DFT results

Compound & Symmetry & Method & Computed bandgap energy [eV] \\
\hline
Cu$_2$F$_6$H$_3$ & C2/c, No. 15 & HSE06 & 0.61 \\
La$_2$S$_2$Te & P-3m1, No. 164 & HSE06 & 2.60 \\
iron phosphide FeP$_3$ & Im-3, No. 204 & HSE06 & 0.00 \\
Mn2N & P42/mnm & HSE06 & 0.00 \\
sodium calcium iridium oxide Na$_2$Ca$_2$IrO$_6$ & C2/m, No. 12 & r2SCAN & 1.15 \\
FGeO$_4$P & Pnma, No. 62 & HSE06 & 5.47 \\
palladium tetrafluoride & Cmce, No. 64 & HSE06 & 1.00 \\
trigonal Cs3NaPu2Cl9 & P-3m1, #164 & HSE06 & 0.00 \\
Cl$_2$PuRbTe & Cmcm, No. 63 & HSE06 & 1.18 \\
lanthanum manganese germanide LaMnGe$_3$ & Cmmm, No. 65 & r2SCAN & 0.00 \\
caesium manganate & Pnma, No. 62 & r²SCAN+U & 0.43 \\
MgInBi intermetallic & Pnma, No. 62 & r²SCAN+rVV10 & 0.00 \\